{"compound": "geikielite (magnesium titanate)", "space_group": "R3̄, No. 148", "system": "Ti-site W, 1 in every 8 substituted", "method": "PBEsol", "net magnetic moment of the simulation cell (spin only) [Bohr magnetons]": 2}